Simulation summary

[r2SCAN] MgScPdSn (F-43m): DOS near EF (about ±0.2 eV) = 0.379 states/eV per atom, orientationally averaged unscreened plasma frequency = 4.986 eV, ρ0λ averaged over transport directions = 14.82 10⁻¹⁶ Ω m²